Simulation summary

According to PBE, CoIr (space group P4/mmm) (remark: doubtful: the cell and its end members may not have kept one structure) has an enthalpy of mixing ΔH_mix with respect to pure Fm-3m iridium and Fm-3m cobalt of 43.83 meV/atom.
According to PBE, a (11-20) slab of TiNbCN (space group P3m1, #156) (film thickness 8.9 Å) has an ionisation energy of 3.58 eV.
According to PBEsol, neutral V_Ba in Ba2SrP2O8 (space group R-3m, #166) (26-atom host supercell) has an average outward displacement of the defect's nearest neighbors of 0.032 Å and a maximum atomic displacement in the host lattice of 0.199 Å.
At the SevenNet-l3i5 (machine-learned potential) level, neutral Ge_C (next to 1 Ge and 3 Si) in GeSiC2 (space group R3m, #160) (28-atom supercell, referenced to the pure elements) shows an E_form of 2.37 eV.
According to PBEsol, the (311) surface of NiCu2 (space group Fm-3m) (11.4 Å film) has a specific surface energy of 1.81 J/m2.
According to HSE06@PBE, a two-dimensional (2D) nanosheet of HfZrSSe3 (space group Pm, #6) (number of layers: 1) has a computed band-gap energy of 1.37 eV.
At the WC level, neutral V_Nb in lacunar spinel GaNb4Se8 (26-atom host supercell) shows an electronic density of states near the Fermi level (within about 0.4 eV) of 0.531 states/eV per atom.
At the PBE level, AlSc2N3 (space group Immm) shows a ΔHf of -1.58 eV atom⁻¹.
At the PBE level, neutral Vac_O (site 2 of 3) in zinc metavanadate (space group C2, #5) (36-atom host supercell) shows a net μ_spin per cell of 2 μB.
At the PET-OMat-S (machine-learned potential) level, In2SeS (space group Pmn2_1, #31) shows a minimum optical phonon frequency ω_min at the Γ point (imaginary modes negative) of 35.05 cm-1.
According to MACE-MPA-0 (machine-learned potential), B_C in TiNbInC (space group P-6m2, #187) (1 in every 8 substituted) has a substitution energy E_sub of 0.79 eV.
At the r²SCAN level, the (110) surface of zinc-blende SnC (space group F-43m) (3.6 Å film, hydrogen-capped) shows an EA of 1.81 eV.
According to r2SCAN+D3(BJ)-ATM+SOC, In9Al2GaTe3Se9 (space group P31m, #157) (remark: doubtful: it includes the strain energy of another functional's geometry) has a ΔHf of -0.60 eV atom⁻¹.
At the PBEsol level, neutral V_Zr in Zr2Ir (space group I4/mcm, #140) (24-atom cell, Zr-rich growth conditions) shows an E_form of 3.01 eV.
According to HSE06, In3Al2P2As3 (space group R3m, #160) has a computed band-gap energy of 1.44 eV.
According to PBE+D3(BJ), a (001) slab of KSbO2 (space group C2/c, #15) (film thickness 9.2 Å) has an ionisation energy of 4.39 eV.